Neutral Li in an interstitial position (Li(i)) in SnGe11 (Pmm2, No. 25) (24-atom cell, Ge-rich) was studied in PBEsol (remark: doubtful), where its E_f equals 0.02 eV.